Simulation summary

According to r2SCAN+rVV10, monoclinic FrZnBr3 in #12 has a CBM effective mass of 0.34 m0.
According to r2SCAN meta-GGA, tetragonal Ba2AgGa4Si3 in #115 has a minimum Ga–Si interatomic distance of 2.58 Å, a minimum Ag–Ga interatomic distance of 2.66 Å and a minimum Ba–Ga interatomic distance of 3.45 Å.
At the r2SCAN+rVV10 shifted to the HSE06 gap level, monoclinic C4H8N2O in #14 shows an absorption threshold for vertical transitions at α = 1 μm⁻¹ of 6.43 eV, a computed onset energy in excess of the band gap Eg of 0.15 eV, an absorption threshold for vertical transitions at α = 10 μm⁻¹ of 6.63 eV, a coefficient of direct absorption for 589 nm light of 0.00 per μm and a photovoltaic efficiency limit of a 0.5 μm film from direct optical transitions of 0.0 %.
According to r2SCAN meta-GGA, Sr7Nb6O21 in R-3 has an Im ε_inter at ħω = 3 eV of 0.00 and an Im ε_inter at ħω = 5 eV of 3.9.
At the r2SCAN meta-GGA level, cubic K2HgZnF6 in #225 shows a formation energy per atom of -2.48 eV atom⁻¹.
At the r2SCAN meta-GGA level, hexagonal Sc3Au2In3 in #189 shows an unscreened plasma energy of the conduction electrons of 4.02 eV, a minimum principal-axis bare plasma energy ħω_p,min of 2.98 eV, a lowest plasmon energy ħω_pl of 12.62 eV, a plasmonic FOM (−Re ε/Im ε) at 633 nm of 0.14, a solar energy absorption of an opaque layer of 39 % and a fraction of daylight transmitted by a 10-nm-thick film of 26 %.
According to r2SCAN meta-GGA, tetragonal CuAu6 in #123 has a maximum ρλ over the transport axes of 16.1 ×10⁻¹⁶ Ω m².
According to r2SCAN meta-GGA, monoclinic NbMoGe4 in #12 has an elastic tensor component C44 of 168 GPa, an elastic tensor component C55 of 142 GPa, an elastic tensor component C66 of 162 GPa, an elastic tensor component C15 of -10.1 GPa, an elastic tensor component C25 of -13.8 GPa and an elastic tensor component C35 of 34.9 GPa.